| Crystal | Space group | System | Method | Remark | Result | expt. |
|---|---|---|---|---|---|---|
| IrSbTe | P213 | - | HSE06+SOC | - | intrinsic charge-carrier density (ni, 600 K) 6.8e+14 cm^-3; intrinsic charge-carrier density (ni, 900 K) 7.9e+16 cm^-3 | - |
| CaMnO3 | R-3 | 600 K | r²SCAN+U | - | phonon frequency below which 50% of the heat is carried for a grain size of 100 nm 96 cm-1; phonon frequency below which 90% of the heat is carried for a grain size of 100 nm 288 cm-1 | - |
| BaLaCuTe3 | Pnma | - | r²SCAN and r²SCAN+rVV10 | - | ε_inf 7.75; ionic contribution to the dielectric constant 6.73; refractive index 2.78; birefringence magnitude 0.174; reflectivity below the band gap 0.222; electronic part of the polarisability (αel) 32.9 Å³ per formula unit | - |
| Li4Ba3As4 | Immm | - | r2SCAN meta-GGA | - | rms vibrational amplitude of lithium along a single axis at T = 0 K 0.097 angstrom; rms vibrational amplitude of barium along a single axis at T = 0 K 0.041 angstrom; rms vibrational amplitude of arsenic along a single axis at T = 0 K 0.046 angstrom | - |
| CaTiF6 | Fm-3m | - | r2SCAN meta-GGA | has imaginary modes | highest polar LO phonon frequency 703 cm-1 | - |
| α-Cu(NO3)2 | - | - | HSE06 hybrid DFT | - | ε_inf 2.52; refractive index 1.59; birefringence magnitude 0.114; reflectivity below the band gap 0.052; electronic part of the polarisability (αel) 9.49 Å³ per formula unit | Cu(NO3)2 (phase not stated): refractive index = 1.719 (at 589 nm, middle principal value) |
| ordered Hf0.25Ti0.75N | Pm-3m | - | r2SCAN meta-GGA | - | direction-averaged coefficient of linear thermal expansion (CLTE) at 300 K 8.2 ppm/K; average linear CTE (300–1000 K) 9.6 ppm/K; mean linear CTE at 300 K (full QHA) 8.7 ppm/K; electronic contribution to the thermal expansion coefficient 0.1 ppm/K; mean Gruneisen coefficient γ(300 K) 2.15; isochoric temperature derivative of pressure at 300 K 6.9 MPa/K | - |
| ordered In0.5Ga0.5O | R-3m | - | r²SCAN+SOC | The undoped crystal's own electrons and holes change the coefficient by 10 μV/K or more up to 10¹⁹ per cm³ at 300 K, up to 10²⁰ at 600 K and up to 10²⁰ at 900 K, and the second set's often at heavier doping and lower temperature too. Those values hang on the overlap, and on giving electrons and holes the same relaxation time. r2SCAN can close a real gap. HSE06 gives these bands a gap of 0.05 eV | undoped thermopower at 300 K with ∇T along a 50 μV K⁻¹; undoped thermopower at 600 K with ∇T along a 54 μV K⁻¹; undoped thermopower at 900 K with ∇T along a 44 μV K⁻¹; Seebeck coefficient along c at zero doping and T = 300 K -184 μV K⁻¹; Seebeck coefficient along c at zero doping and T = 600 K -223 μV K⁻¹; Seebeck coefficient along c at zero doping and T = 900 K -233 μV K⁻¹ | - |
| Bi2CoPdO6 | P21/c | - | r²SCAN+U and HSE06 | - | frequency of the strongest IR mode 424 cm-1; intensity of the strongest infrared line 699 km/mol; total IR intensity 8360 km/mol; highest polar LO phonon frequency 601 cm-1 | - |
| BaMg2O3 | Immm | 600 K | r2SCAN meta-GGA | - | ω at 50% κph accumulation 117 cm-1; ω at 90% κph accumulation 414 cm-1 | - |
| rock-salt SnSe | - | free carriers (electrons) | r²SCAN+SOC | The undoped crystal's own electrons and holes change the coefficient by 10 μV/K or more up to 10¹⁸ per cm³ at 300 K, up to 10¹⁹ at 600 K and up to 10²⁰ at 900 K, and the second set's often at heavier doping and lower temperature too. Those values hang on the gap, and on giving electrons and holes the same relaxation time. r2SCAN usually makes a gap too narrow. HSE06 gives these bands a gap of 0.20 eV | Seebeck coefficient (1e+18 cm⁻³ doping, 600 K) -44 μV K⁻¹; Seebeck coefficient (1e+19 cm⁻³ doping, 600 K) -126 μV K⁻¹; Seebeck coefficient (1e+20 cm⁻³ doping, 600 K) -165 μV K⁻¹; Seebeck coefficient (1e+21 cm⁻³ doping, 600 K) -57 μV K⁻¹ | - |
| BaMn2Bi2 | I4/mmm | - | r²SCAN+rVV10 and HSE06 | - | ε_inf 13.1; ionic contribution to the dielectric constant 9.69; refractive index 3.61; birefringence magnitude 0.207; reflectivity below the band gap 0.321; electronic part of the polarisability (αel) 28.0 Å³ per formula unit | - |